r2SCAN+rVV10 shifted to the HSE06 gap gives CaBi2Se4 (space group No. 166) a refractive index for 589 nm light polarised normal to the c axis of 4.22 and an index of refraction for c-polarized light (589 nm) of 3.74.
r2SCAN shifted to the HSE06 gap predicts that Rb3Tl3CdF8 (space group No. 166) has a refractive index for 589 nm light polarised normal to the c axis of 1.68 and an index of refraction for c-polarized light (589 nm) of 1.67.
r2SCAN shifted to the HSE06 gap gives Y2MgGeO6 (space group No. 148) a refractive index for 589 nm light polarised normal to the c axis of 1.98 and an index of refraction for c-polarized light (589 nm) of 1.93.
r2SCAN shifted to the HSE06 gap predicts that Na5RuO5 (space group No. 12) has a n(589 nm) nearly ⊥ bc of 2.27, a refractive index (589 nm, 5° from c) of 2.31 and a refractive index along the b axis at 589 nm of 2.61.
r2SCAN+rVV10 shifted to the HSE06 gap gives Tl2Sm2NpS6 (space group No. 12) a refractive index n for 589 nm light polarised almost normal to the a–b plane of 2.52, a refractive index n_a at 589 nm of 2.59 and a refractive index along the b axis at 589 nm of 2.63.
r2SCAN shifted to the HSE06 gap gives CaPb3Cl4F4 (space group No. 99) a refractive index for 589 nm light polarised normal to the c axis of 2.07 and an index of refraction for c-polarized light (589 nm) of 1.98.
r2SCAN+rVV10 shifted to the HSE06 gap predicts that CsLaZnSe3 (space group Cmcm) has a refractive index n_a at 589 nm of 2.44, a refractive index along the b axis at 589 nm of 2.30 and an index of refraction for c-polarized light (589 nm) of 2.45.
r2SCAN+U shifted to the HSE06 gap predicts that Cs2Ni3F8 (space group No. 12) has a refractive index at 589 nm normal to the bc plane of 1.50, an index of refraction for c-polarized light (589 nm) of 1.51 and a refractive index along the b axis at 589 nm of 1.52.
r2SCAN+rVV10 shifted to the HSE06 gap gives C2H8AuClN4S2 (space group C2/c) a n(589 nm) at 28° from the a axis of 1.78, a refractive index along the b axis at 589 nm of 2.06 and a refractive index (589 nm, 38° from c) of 2.10.
r2SCAN shifted to the HSE06 gap predicts that AcMgON (space group No. 29) has a refractive index n_a at 589 nm of 2.45, a refractive index along the b axis at 589 nm of 2.32 and an index of refraction for c-polarized light (589 nm) of 2.42.
r2SCAN+rVV10 shifted to the HSE06 gap predicts that BiCuSe2 (space group Pnma) has a refractive index n_a at 589 nm of 4.99, a refractive index along the b axis at 589 nm of 4.74 and an index of refraction for c-polarized light (589 nm) of 4.38.
r2SCAN+rVV10 shifted to the HSE06 gap predicts that CsNpS2 (space group No. 194) has a refractive index for 589 nm light polarised normal to the c axis of 2.27 and an index of refraction for c-polarized light (589 nm) of 2.26.
r2SCAN shifted to the HSE06 gap+SOC predicts that ZnInGaTe4 (space group I-4) has a refractive index for 589 nm light polarised normal to the c axis of 3.50 and an index of refraction for c-polarized light (589 nm) of 3.53.
r2SCAN+rVV10 shifted to the HSE06 gap gives FrLiMgPo2 (space group No. 119) a refractive index for 589 nm light polarised normal to the c axis of 2.70 and an index of refraction for c-polarized light (589 nm) of 2.71.
r2SCAN shifted to the HSE06 gap predicts that Bi4Cu3V2O14 (space group P-1) has a refractive index n at 21° from [010] (λ = 589 nm) of 2.16, a refractive index (589 nm, 29° from c) of 2.24 and a n(589 nm) at 18° from the a axis of 2.32.
r2SCAN+U shifted to the HSE06 gap gives Ca2Fe3O8 (space group No. 2) a refractive index n at 51° from [010] (λ = 589 nm) of 2.10, a refractive index (589 nm, 46° from c) of 2.60 and a n(589 nm) at 38° from the a axis of 2.99.